First-principles data

GeSiTa in P2, no. 3, pressurized to 8 GPa by r2SCAN meta-GGA (remark: doubtful: the result may have an error that comes from the set-up or the analysis) -> average distance from the Ta site to its first coordination shell 2.773 angstrom